Computed values

1. trimethylsilylated α-cristobalite SiO₂(101) with 2.4 OSiMe3 and 2.4 OH per nm², etch step (*O)Si(CH3)3 + HF(g) + MeOH(g) → (*O)SiF(CH3)2 + CH3OH(g) + CH4(g) (HF replacing CH3, with MeOH as the proton's relay), 1.63 nm² cell: r2SCAN+rVV10 Bader charge of the reacting Si atom at the transition state 3.08 e, Bader charge of the reacting C atom at the transition state -0.71 e, Bader charge of the reacting F atom at the transition state -0.87 e, Bader charge of the reacting O atom at the transition state -1.15 e